Calculated properties

dissociative (e,2e) reaction of gas-phase ScO(OH) leading to neutral Sc(OH) and the O⁺ ion; ωB97M-V//ωB97X-D3(BJ) (remark: not checked against measurements; spin-contaminated); 0 K thermochemical limit for the reaction 20.32 eV